DFT results

formula, space group, system, method, remark, result
WZrS₃Se, P3m1, "neutral S on the Se site (S_Se), 24 atoms per supercell", PBE+D3(BJ), -, DOS within ~0.4 eV of EF 0.216 states/eV per atom
In3P2As, Imm2, -, LDA, doubtful: the gap is so narrow that the bands may be crossed or inverted, computed bandgap energy 0.04 eV